DFT results

RPA@PBEsol run on tetragonal Mn2Rh4AlSi [P4/mmm, No. 123] (remark: doubtful: it includes the strain energy of another functional's geometry) finished: energy of mixing from MnRh2Al and MnRh2Si in the Fm-3m structure = -30.81 meV/atom